DFT (r2SCAN) predicts that a Ru substitutional on Ge in α-germanium telluride (R3m, No. 160) (substitution level 1/16) has a unit-cell parameter a of 4.143 Å, a unit-cell edge length c of 10.96 Å, a mean distance between the dopant and its 6 nearest neighbours of 2.769 Å and a per-atom volume change ΔV/V0 of -3.084 %.

DFT (r2SCAN) predicts that ordered Hf0.5Zr0.5SnO4 (Pm, No. 6) has a unit-cell parameter a of 6.031 Å, a cell length b of 3.463 Å and a unit-cell edge length c of 7.185 Å.

HSE06+D3 gives a Cl substitutional on S (site 2 of 3) in phosphorus pentasulfide (C2/c, No. 15) (substitution level 1/40) a unit-cell parameter a of 12.51 Å, a cell length b of 6.555 Å, a unit-cell edge length c of 9.953 Å, a mean distance between the dopant and the closest atom of 2.004 Å and a per-atom volume change ΔV/V0 of 2.486 %.

DFT (r2SCAN) predicts that C15 ZrMo2 (Fd-3m) has a unit-cell parameter a of 7.597 Å. Experimentally, it has a = 7.59 Å (C15 Laves, polycrystal).